First-principles data

| crystal | space group | system | method | remark | result |
|---|---|---|---|---|---|
| InGaZnO4 | No. 10 | (Li_Zn + Zn_Ga) complex, Ga/Zn row ordering, -1 charge state, spin-1/2, near-C1 symmetry | DD-PBE0 on HSE06 geometries | - | total gallium spin population 0.00 electrons; total indium spin population 0.00 electrons; total lithium spin population -0.01 electrons; total oxygen spin population 1.01 electrons; total zinc spin population 0.00 electrons |
| wurtzite GaN | P63mc | Mn on Ga's site next to Sn on Ga's site, charge +1, spin 2, about C1 symmetry | HSE06 | - | total gallium spin population 0.09 electrons; total manganese spin population 3.82 electrons; total nitrogen spin population 0.08 electrons; total tin spin population 0.01 electrons |
| HfZrO4 | No. 7 | (Ga_Hf + La_Zr) complex, polar orthorhombic, layer-by-layer Hf/Zr ordering on (001), defect charge -1, total spin 1/2, defect point group ≈ C1 | HSE06 | this charge is never the stable one | total gallium spin population -0.01 electrons; total hafnium spin population 0.00 electrons; total lanthanum spin population 0.02 electrons; total oxygen spin population 1.02 electrons; total zirconium spin population -0.03 electrons |